{"compound": "Zr8Si", "space_group": "I4/mmm", "method": "DFT-HSE06", "electronic density of states near the Fermi level (within about 0.4 eV) [states/eV per atom]": 0.840}
{"compound": "Rh3CoAl4", "space_group": "P4/mmm", "system": "Ga_Al defect (8-fold site), 1 in 16", "method": "DFT-PBEsol", "electronic density of states near the Fermi level (within about 0.4 eV) [states/eV per atom]": 0.323, "near-E_F spin polarization [%]": 7.22, "total spin moment m_s of the cell [μB]": 1.071, "largest atomic spin magnetic moment [μB]": 0.328}
{"compound": "La2Ir5Ni5", "space_group": "Pmmm", "system": "Cu_Ir defect (next to 4 Ir and 4 Ni), 1 in 10", "method": "r2SCAN-L", "electronic density of states near the Fermi level (within about 0.4 eV) [states/eV per atom]": 0.960}
{"compound": "Sr2Ca2Au", "space_group": "C2/m", "system": "Ba_Sr defect, 1 in 12", "method": "HSE12s", "remark": "doubtful: the cells may differ in a second way, such as a distortion that only some of them made, so their differences needn't come from the stated change", "electronic density of states near the Fermi level (within about 0.4 eV) [states/eV per atom]": 0.864}
{"compound": "TiTaNb", "space_group": "P3m1", "method": "DFT-HSE06", "electronic density of states near the Fermi level (within about 0.4 eV) [states/eV per atom]": 1.049}
{"compound": "parkerite-type Ni3Bi2Se2", "system": "Pd_Ni defect (site 1 of 3), 1 in 12", "method": "DFT-r2SCAN", "electronic density of states near the Fermi level (within about 0.4 eV) [states/eV per atom]": 0.333}
{"compound": "Pt8Te", "space_group": "I4/mmm", "system": "neutral V_Pt defect (next to 11 Pt and 1 Te), 27-atom cell", "method": "DFT (LDA)", "electronic density of states near the Fermi level (within about 0.4 eV) [states/eV per atom]": 0.957}
{"compound": "Ti3VWC5", "space_group": "R3m", "system": "neutral Vac_C defect (site 1 of 5), 40-atom cell", "method": "DFT-HSE06", "electronic density of states near the Fermi level (within about 0.4 eV) [states/eV per atom]": 0.261}
{"compound": "Ca6Mg3Cu11AuGa9", "space_group": "C222", "method": "r2SCAN+SOC", "electronic density of states near the Fermi level (within about 0.4 eV) [states/eV per atom]": 0.441}
{"compound": "zinc blende MnSe", "method": "DFT-PBEsol", "electronic density of states near the Fermi level (within about 0.4 eV) [states/eV per atom]": 0.521, "near-E_F spin polarization [%]": -50.16, "modulus of rigidity (Hill average) [GPa]": 11.88, "Young's modulus (Voigt–Reuss–Hill average) [GPa]": 32.44, "elastic tensor component C11 [GPa]": 49.14, "elastic tensor component C12 [GPa]": 35.42}
{"compound": "HfPd4Al3", "space_group": "R-3m", "method": "r2SCAN+rVV10", "electronic density of states near the Fermi level (within about 0.4 eV) [states/eV per atom]": 0.423}
{"compound": "TiN", "system": "Re_Ti defect, 1 in 16", "method": "TPSS", "electronic density of states near the Fermi level (within about 0.4 eV) [states/eV per atom]": 0.445}
{"compound": "TiRu4Al3", "space_group": "I4/mmm", "system": "neutral V_Ti defect, 32-atom cell", "method": "WC", "electronic density of states near the Fermi level (within about 0.4 eV) [states/eV per atom]": 0.854}
{"compound": "Ti3Co", "space_group": "Cmcm", "method": "DFT-PBEsol", "electronic density of states near the Fermi level (within about 0.4 eV) [states/eV per atom]": 1.294}
{"compound": "TaMoCuAl8", "space_group": "Cm", "system": "neutral V_Al defect (next to 8 Al, 2 Cu and 2 Ta), 33-atom cell", "method": "DFT-r2SCAN", "electronic density of states near the Fermi level (within about 0.4 eV) [states/eV per atom]": 0.300}
{"compound": "Sc3Pd2NiSn3", "space_group": "P-62m", "system": "neutral Sn_Pd defect, 27-atom cell", "method": "DFT-r2SCAN", "electronic density of states near the Fermi level (within about 0.4 eV) [states/eV per atom]": 0.445}